tetragonal La2YMgN [P4/mmm] / r²SCAN+rVV10 / EFG V_zz (La) -23.3 ×10²¹ V/m² / La quadrupolar asymmetry parameter η_Q 0.14 / magnitude of the La quadrupole coupling constant 116 MHz / max. NQR freq. (La) 24.8 MHz / EFG V_zz (Y) -21.8 ×10²¹ V/m² / Y quadrupolar asymmetry parameter η_Q 0.00
monoclinic Sc2Hf3ZrN6 [C2/m] / r²SCAN / EFG V_zz (Sc) -0.14 ×10²¹ V/m² / Sc quadrupolar asymmetry parameter η_Q 0.76 / magnitude of the Sc quadrupole coupling constant 0.762 MHz / max. NQR freq. (Sc) 0.153 MHz / EFG V_zz (Zr) 0.30 ×10²¹ V/m² / Zr quadrupolar asymmetry parameter η_Q 0.98
rhombohedral KScIn2Cl6 [R-3] / r²SCAN+rVV10 / EFG V_zz (Cl) -3.57 ×10²¹ V/m² / Cl quadrupolar asymmetry parameter η_Q 1 / magnitude of the Cl quadrupole coupling constant 7.05 MHz / max. NQR freq. (Cl) 4.07 MHz
orthorhombic ScIrPtGa [Pmmm] / r²SCAN / EFG V_zz (Sc) -2.60 ×10²¹ V/m² / Sc quadrupolar asymmetry parameter η_Q 0.51 / magnitude of the Sc quadrupole coupling constant 13.8 MHz / max. NQR freq. (Sc) 2.88 MHz / EFG V_zz (Ga) -2.57 ×10²¹ V/m² / Ga quadrupolar asymmetry parameter η_Q 0.61
orthorhombic HfZr12Bi3 [Pmmm] / r²SCAN / EFG V_zz (Hf) 5.93 ×10²¹ V/m² / Hf quadrupolar asymmetry parameter η_Q 0.68 / magnitude of the Hf quadrupole coupling constant 483 MHz / max. NQR freq. (Hf) 98.4 MHz
monoclinic Cr3RhAs4 [P2/m] / r²SCAN / EFG V_zz (Rh) 1.05 ×10²¹ V/m² / Rh quadrupolar asymmetry parameter η_Q 0.35
orthorhombic Y3Mn2Ga9 [Immm] / r²SCAN / EFG V_zz (Mn) 2.04 ×10²¹ V/m² / Mn quadrupolar asymmetry parameter η_Q 0.90 / magnitude of the Mn quadrupole coupling constant 16.3 MHz / max. NQR freq. (Mn) 4.38 MHz
tetragonal Sr2ZnGa3Ge4 [P-4m2] / r²SCAN / EFG V_zz (Sr) 0.05 ×10²¹ V/m² / Sr quadrupolar asymmetry parameter η_Q 0.19 / magnitude of the Sr quadrupole coupling constant 0.365 MHz / max. NQR freq. (Sr) 0.061 MHz / EFG V_zz (Zn) -0.67 ×10²¹ V/m² / Zn quadrupolar asymmetry parameter η_Q 0.00
tetragonal TiAuGa2 [P4/mmm] / r²SCAN / EFG V_zz (Ti) 0.32 ×10²¹ V/m² / Ti quadrupolar asymmetry parameter η_Q 0.00 / magnitude of the Ti quadrupole coupling constant 1.89 MHz / max. NQR freq. (Ti) 0.405 MHz / EFG V_zz (Ga) 7.54 ×10²¹ V/m² / Ga quadrupolar asymmetry parameter η_Q 0.16
hexagonal La6RuGa2 [P-62m] / r²SCAN / EFG V_zz (Ru) -1.57 ×10²¹ V/m² / Ru quadrupolar asymmetry parameter η_Q 0.00 / magnitude of the Ru quadrupole coupling constant 17.5 MHz / max. NQR freq. (Ru) 5.24 MHz / EFG V_zz (Ga) 0.59 ×10²¹ V/m² / Ga quadrupolar asymmetry parameter η_Q 0.00
Sc4RhPd2 [Cmmm] / r²SCAN / EFG V_zz (Rh) 0.37 ×10²¹ V/m² / Rh quadrupolar asymmetry parameter η_Q 0.70 / EFG V_zz (Pd) 4.48 ×10²¹ V/m² / Pd quadrupolar asymmetry parameter η_Q 0.76 / magnitude of the Pd quadrupole coupling constant 71.4 MHz / max. NQR freq. (Pd) 19.7 MHz
NaCoInF6 [P-31c] / r²SCAN+U / EFG V_zz (F) -7.10 ×10²¹ V/m² / F quadrupolar asymmetry parameter η_Q 0.74